bilayer of H-WSTe (Te-W-S from the bottom) on MoSe2 with its upper layer shifted 5/12 of the cell's long diagonal from AbA AbA stacking, sites lettered from the bottom, anions in capitals, strained to a common lattice, AbA BcB is at 1/3 by r²SCAN+rVV10 (remark: not checked against measurements) => relative stacking energy (AbA BcB set to zero) 6.30 meV per unit cell, d_int (distance between the layers' facing atomic planes) 3.553 angstrom, change in electrostatic potential from the bottom vacuum to the top vacuum -1349.7 mV
orthorhombic HfPtSi (space group #62), r2SCAN cell and atomic positions, with c > a > b by LAK (remark: its Fermi surface is small, so slight doping could change this greatly) => specific Sharvin conductance, (001) plane 0.0391 ×10¹⁵ S/m², specific Sharvin conductance, (100) plane 0.0386 ×10¹⁵ S/m², specific Sharvin conductance, (010) plane 0.0578 ×10¹⁵ S/m², specific Sharvin conductance, (110) plane 0.0549 ×10¹⁵ S/m², specific Sharvin conductance, (101) plane 0.0392 ×10¹⁵ S/m², specific Sharvin conductance, (011) plane 0.0545 ×10¹⁵ S/m²
polar orthorhombic (Pca21) HfO2 with Si on 12.5% of the cation sites, with the dopants filling adjacent cation planes in turn, normal to the polar phase's a axis, stress-free, Hf28Si4O64 cell by HSE06 on r²SCAN+rVV10 geometries (remark: not checked against measurements) => calculated electronic band gap (counting any defect levels) 5.7 eV
SiOCH model surface of methylated a-SiO2 (2.8 Si-CH3/nm², 1.4 OH/nm²), reaction OH* + MeSO3H → O3SMe* + H2O (MeSO3H = methanesulfonic acid), supercell area 1.45 nm², p_gas = 10 Pa by transition-state theory on r²SCAN+rVV10 (remark: this method missed its lab check on sticking probabilities; a higher saddle may lie on the way; a lower path may exist; one patch of a glass that a learned potential made; the saddle covers only part of the step; the slab may have a lower form) => activation energy for reaction out of the adsorbed state from the Arrhenius equation at 250 °C 0.93 eV, lg(A/s⁻¹) for the forward reaction of the adsorbed reactant, T = 250 °C 12.3, base-10 logarithm of the unimolecular rate constant from the adsorbed state in s⁻¹ at 250 °C 3.3, log10(k_−1/s⁻¹) for the reverse step at 250 °C 4.8, log10 of the reaction probability per impingement at T = 250 °C -6.0
bare Ru(0001) surface, reaction [C6H5N]H* + Ru(EtCp)(dmpd) → [C6H5N]Ru(EtCp)* + Hdmpd (Ru(EtCp)(dmpd) = (2,4-dimethylpentadienyl)(ethylcyclopentadienyl)ruthenium) at a full inhibitor layer of aniline (bound by aniline → C6H6N* + ½ H2; 1.9 per nm²), slab cell with a surface area of 1.57 nm² by optB88-vdW//r²SCAN+rVV10 (remark: not checked against measurements) => energy of the transition state with respect to the separated reactants 0.93 eV, ΔE‡ (from the adsorbed state) 2.07 eV, reaction energy to the adsorbed products, relative to the separated reactants 0.34 eV, ΔE_rxn (separated reactants → separated products) -1.02 eV
oxygen vacancy near the a-HfO2/a-Al2O3 interface, layer: amorphous Al2O3, distance from interface 2: 1.0 Å, bonded atoms: 2 Al + 1 Hf, Fermi level: VBM of a-HfO2, reference: O2 molecules by r2SCAN (remark: one site in one model; not checked against measurements) => defect formation energy in charge state +1 3.85 eV, defect formation energy in charge state 0 6.52 eV
monoclinic ZrO2, Cl_O-F_O associate, global-minimum configuration found for each charge state by HSE06 (remark: the supercell may bias an open shell's anisotropy; not checked against measurements) => slope of defect formation energy vs. (001) biaxial tensile strain, charge state +1, Fermi level at VBM -199 meV/%, ∂E_form/∂ε for [100] uniaxial loading with free lateral relaxation, tensile strain positive, charge +1, Fermi energy at the VBM 3 meV/%
a vacancy of O at the 180° domain wall on (100) in polar orthorhombic (Pca21) HfO2, with the tetragonal pattern reversed and the polar layers in register, charge +2, defect at (0.25, 0.25, 0.25) of the non-polar parent's cell, 4-fold O site, one defect per 51 Å² of wall, wall moving with oxygen crossing the cation plane by LDA on r²SCAN+rVV10 geometries (remark: not checked against measurements) => domain-wall motion barrier without the defect, for the same wall area 0.124 eV
clean AlN(10-10) slab, surface Al atom (bonded to 3 N, and to F of the adsorbate; 0.1 Å above the adsorbate-free surface's top heavy atom; Al-N 1.84 to 1.92 Å, Al-adsorbate F 1.68 Å) beside reacted SF6 (split into F3S (on N) and 3 × F (on Al)), adsorbate coverage of 1.08 per nm² by PBEsol ΔSCF on r²SCAN+rVV10 geometries (remark: its lab check passed, but had no case like this; its calibration, in a metal, may not carry over; other products may be lower) => Al 2p3/2 binding energy (referenced to the vacuum level of the adsorbate-free surface, calibrated to one measured line) 77.46 eV
gaseous CoCl2(py)⁺, quintet, cation of: dichloro(pyridine)cobalt by ωB97M-V//ωB97X-D3(BJ) (remark: the triplet is spin-contaminated, so the true gap may differ much) => relative electronic energy of the triplet (quintet = 0) 0.54 eV
Co(CO)3(NO) adsorbed on the clean α-Al2O3(0001) surface, molecular adsorbate, areal density 0.73 nm⁻² by RPBE-D3//r²SCAN+rVV10 (remark: not checked against measurements; a bond of the surface opens) => binding energy to the surface (negative if bound) -0.70 eV
gaseous NH2F⁺, doublet, cation of: fluoroamine by ωB97X-D3(BJ) => zero-point vibrational energy 0.720 eV
polar orthorhombic (Pca21) ZrO2 with Nb on 12.5% of the cation sites and N on 6.25% of the anion sites, stress-free, one quasi-random Zr28Nb4O60N4 cell, single domain, axis 1 the long one and 3 along the polarization as counted from fluorite by PBEsol (remark: not checked against measurements) => piezoelectric strain coefficient d33 -1.6 pm/V, piezoelectric strain coefficient d31 -3.4 pm/V, piezoelectric strain coefficient d32 -3.3 pm/V, piezoelectric strain coefficient d15 -4.5 pm/V, piezoelectric strain coefficient d24 10.7 pm/V, effective thin-film piezoelectric constant d33,f, clamped in plane, along c -3.75 pm/V
one Ti atom on free-standing graphene with a single C vacancy whose 3 rim atoms are replaced by N by RPBE on r²SCAN+rVV10 geometries (remark: not checked against measurements; leaving the opening costs more) => through-sheet diffusion barrier from where the atom lands 2.28 eV
CO2* dissociation to CO* + O* over the Ru/Si-terminated CsCl-type RuSi(110) slab by rev-vdW-DF2 => d(C–O) at the transition state for the bond being cleaved 1.61 angstrom, TS imaginary mode frequency with a frozen slab (absolute value) 227 cm^-1, q_ads(TS), net Bader charge -1.21 e, zero-point energy correction to the forward activation energy -0.06 eV
acid hydrolysis of the Si–C bond in Si(CH2SiH3)(OH)2-CH2SiH3 (a cluster model of SiC or SiCO) by H3O⁺ in aqueous solution, 1 M etchant, +3 explicit H2O, direct reaction, no adduct formed by ωB97M-V/SMD//B3LYP-D4 (remark: this method missed its lab check; the change with temperature is unreliable; a lower path may exist; probably too high, as the hydronium must stay beside the bond) => free energy of activation ΔG_act (80 °C, max. rise from reactants or any prior minimum) 169.6 kJ mol⁻¹, lg(k/s⁻¹) per bond from Eyring theory at 80 °C and c(etchant) = 1 mol/L -12.2, free energy of activation ΔG_act (160 °C, max. rise from reactants or any prior minimum) 185.9 kJ mol⁻¹, lg(k/s⁻¹) per bond from Eyring theory at 160 °C and c(etchant) = 1 mol/L -9.5